Calculated properties

- titanium(IV) selenide (P63mc, hexagonal), biaxially strained by +1.6% in the (0001) plane: PBEsol+DMFT largest lasting moment of a d shell in the paramagnet 0.072 μB, largest instantaneous moment of a d shell 1.457 μB, mass enhancement of the quasiparticles 1.102
- Cu3O (P-31m, trigonal): PBEsol volume 10.6 Å³/atom